DFT results

We ran SCAN on TaNbTe5 [Pm] and found that its average DOS within approximately ±0.2 eV of the Fermi level is 0.687 states/eV per atom. When GaInNAs [R3m, no. 160] is calculated with GGA-PBEsol, the average DOS within approximately ±0.2 eV of the Fermi level is 0.110 states/eV per atom. When CoIrMn2Ge2 [P-6m2, no. 187] (-1% biaxial strain in the (0001) plane) is calculated with GGA-PBEsol, the average DOS within approximately ±0.2 eV of the Fermi level is 0.715 states/eV per atom, the near-EF spin polarization is -3.87 %, the highest spin magnetic moment among all atomic sites is 2.595 Bohr magnetons, the elastic strain energy is 3.748 meV per atom and the average in-plane normal stress (+ tensile, − compressive) is -4.944 GPa. When AgMo [P4/mmm, no. 123] is calculated with AM05, the average DOS within approximately ±0.2 eV of the Fermi level is 0.680 states/eV per atom and the Fermi velocity averaged over the Fermi surface is 5.939 10⁵ m/s. When WC [P63mc, no. 186] is calculated with DFT-LDA, the average DOS within approximately ±0.2 eV of the Fermi level is 0.254 states/eV per atom and the Fermi velocity averaged over the Fermi surface is 3.352 10⁵ m/s. When PtNiSi2 [Pmc21] (at 10 GPa) is calculated with GGA-PBE, the average DOS within approximately ±0.2 eV of the Fermi level is 0.232 states/eV per atom. When Pt5La [P6/mmm, no. 191] (+1.6% uniaxial strain along [1-100]) is calculated with optB88-vdW (remark: doubtful), the average DOS within approximately ±0.2 eV of the Fermi level is 0.767 states/eV per atom. We ran GGA-PBEsol on PdPtGeSi [Pmc21, no. 26] (on the lattice of PtNiGeSi) and found that its average DOS within approximately ±0.2 eV of the Fermi level is 0.248 states/eV per atom.